DFT results

Compound, Symmetry, System, Method, Remark, Result
Zn6CdS7, "R3m, no. 160", -, HSE06 hybrid DFT, -, calculated band gap 2.8 eV
AlPd3Ca2, "R-3m, no. 166", -, MACE-MPA-0 (machine-learned potential), without LO-TO splitting, highest zone-center phonon 276 cm-1
Mg2SrH6, "P-31m, no. 162", -1.5% isotropic strain within the (11-20) plane, vdW-DF-C09, -, "energy relative to the unstrained cell 1.280 meV/atom; mean in-plane stress, positive in tension -1.068 GPa"
Zn2Sn3SeSTe3, "Cm, no. 8", -, r²SCAN+rVV10, -, formation energy -0.4 eV/atom
Sc4PAsBiSb, "P2/m, no. 10", -, r2SCAN meta-GGA, -, density of states within about 0.2 eV of the Fermi level 0.185 states/eV per atom
ZnAgHf, "P-6m2, no. 187", -, HSE06 hybrid DFT, -, density of states within about 0.2 eV of the Fermi level 0.446 states/eV per atom; mean Fermi velocity 5.587 10⁵ m/s
ScRbTe2, "P63/mmc, no. 194", -, HSEsol, -, volume 33 Å³/atom
Al4Pd2YBa, "Amm2, no. 38", -, WC, -, density of states within about 0.2 eV of the Fermi level 0.571 states/eV per atom